Calculated properties

Y2CoAlO6 (space group P21/c) | GGA-PBE | E_f: -2.8 eV atom⁻¹
Cs3FeSe2I2 (space group #71) | r²SCAN+rVV10 | E_f: -1.4 eV atom⁻¹
Li3LuO3 (space group #221) | r²SCAN | E_f: -2.5 eV atom⁻¹
Na5AgBi2 (space group #122) | r²SCAN+rVV10 | E_f: -0.4 eV atom⁻¹
Ti5Nb4Ga (space group #166) | GGA-PBE | E_f: 0.0 eV atom⁻¹
PbHg2CdF6 (space group P4/nmm) | r²SCAN | E_f: -2.0 eV atom⁻¹
Ra2AcPaO6 (space group #225) | r²SCAN | E_f: -3.4 eV atom⁻¹
Nb2O3I4 (space group #5) | r²SCAN+rVV10 | E_f: -1.6 eV atom⁻¹
NiBe8B (space group R3m) | r²SCAN | E_f: 0.0 eV atom⁻¹
V6FeP (space group #139) | r²SCAN | E_f: -0.3 eV atom⁻¹
SrLaFe2O6 (space group #150) | r²SCAN+U | E_f: -2.5 eV atom⁻¹
Ce2Al3Sn3 (space group #47) | r²SCAN | E_f: -0.4 eV atom⁻¹
AcPtH5 (space group P21) | r²SCAN | E_f: -0.6 eV atom⁻¹
BaPtO3 (space group #221) | vdW-DF3-opt2 | E_f: -1.5 eV atom⁻¹
MnNbO4 (space group #113) | r²SCAN | E_f: -2.5 eV atom⁻¹
NaMnGeO4 (space group Pnma) | r²SCAN+U+rVV10 | E_f: -2.0 eV atom⁻¹